Simulation summary

1. hexagonal CoFeAs in P-62m: DFT-PBEsol lattice parameter a 5.888 Å, unit-cell parameter c 3.542 Å
2. delta′-niobium mononitride: DFT-r2SCAN lattice parameter a 2.970 Å, unit-cell parameter c 5.579 Å [lab value: a = 2.967, c = 5.547 Å (δ', anti-NiAs type)]
3. rhombohedral Zn2PdMg4 in R-3m: DFT-r2SCAN lattice parameter a 4.537 Å, unit-cell parameter c 21.75 Å, mass density 4.296 g cm⁻³, nearest-neighbor distance averaged over all atoms 2.718 Å, shortest interatomic contact 2.691 Å
4. K3H2Cl in P-3m1: DFT-HSE06 lattice parameter a 4.191 Å, unit-cell parameter c 10.31 Å, mass density 1.639 g cm⁻³, nearest-neighbor distance averaged over all atoms 2.937 Å, average bond length from Cl to its 6 closest atoms 3.102 Å
5. GaMo2C MAX phase, Sn-on-Mo substitution (SnMo), 1 in 16: DFT-r2SCAN lattice parameter a 3.071 Å, unit-cell parameter c 13.23 Å, mean distance between the dopant and its 3 nearest neighbours 2.486 Å, change in cell volume per atom 2.094 %
6. Sr2ZnSi2O7 in P-421m, Bi substituting for Si, 1 in 8: DFT-HSE06 lattice parameter a 8.050 Å, unit-cell parameter c 5.285 Å, mean distance between the dopant and its 4 nearest neighbours 2.073 Å, change in cell volume per atom 2.829 %
7. triclinic Zn3Cd3STe5 in P1: DFT-r2SCAN lattice parameter a 4.357 Å, length of lattice vector b 7.240 Å, unit-cell parameter c 11.63 Å
8. tetragonal Mg3Ge2 in P43212: DFT-PBEsol lattice parameter a 5.322 Å, unit-cell parameter c 13.84 Å
9. hexagonal-diamond germanium, substitutional Ni impurity (NiGe), 1 in 48: DFT-r2SCAN lattice parameter a 3.969 Å, unit-cell parameter c 6.625 Å, mean distance between the dopant and its 4 nearest neighbours 2.281 Å, change in cell volume per atom -0.836 %
10. monoclinic Y4CSeS2 in P2/m, P-on-Se substitution (PSe), 25% P: DFT-r2SCAN lattice parameter a 6.729 Å, length of lattice vector b 3.841 Å, unit-cell parameter c 6.807 Å, mean distance between the dopant and its 6 nearest neighbours 2.727 Å, change in cell volume per atom -0.345 %
11. monoclinic BiAgBaS3 in P21/m: DFT-HSE06 lattice parameter a 8.569 Å, length of lattice vector b 4.164 Å, unit-cell parameter c 9.173 Å, mass density 5.778 g cm⁻³, nearest-neighbor distance averaged over all atoms 2.744 Å, conventional unit cell angle β 104.8 °
12. orthorhombic VMg2O3 in Immm, N-on-O substitution (N_O) (site 2 of 2), 1 in 18: DFT-r2SCAN lattice parameter a 2.966 Å, length of lattice vector b 4.241 Å, unit-cell parameter c 9.060 Å, mean distance between the dopant and its 6 nearest neighbours 2.084 Å, change in cell volume per atom 0.004 %
13. monoclinic InScY6N8 in P2/m, La-on-Y substitution (LaY) (site 1 of 4), 1 in 12: DFT-r2SCAN lattice parameter a 5.964 Å, length of lattice vector b 3.433 Å, unit-cell parameter c 11.29 Å, mean distance between the dopant and its 6 nearest neighbours 2.495 Å, change in cell volume per atom 1.803 %
14. monoclinic Ga4CdP4Se in Cm: DFT-HSE06 lattice parameter a 6.774 Å, length of lattice vector b 3.913 Å, unit-cell parameter c 16.55 Å, mass density 4.541 g cm⁻³, nearest-neighbor distance averaged over all atoms 2.395 Å, average bond length from Se to its 4 closest atoms 2.570 Å
15. monoclinic Ti4Zr in C2/m, Sc-on-Ti substitution (ScTi), 1 in 24: DFT-r2SCAN lattice parameter a 9.430 Å, length of lattice vector b 4.190 Å, unit-cell parameter c 6.676 Å, mean distance between the dopant and its 12 nearest neighbours 3.038 Å, change in cell volume per atom 1.150 %
16. monoclinic SnGe11 in C2, In-on-Ge substitution (InGe) (site 4 of 6), 1 in 22: DFT-r2SCAN lattice parameter a 8.582 Å, length of lattice vector b 8.581 Å, unit-cell parameter c 7.182 Å, mean distance between the dopant and its 4 nearest neighbours 2.706 Å, change in cell volume per atom 1.887 %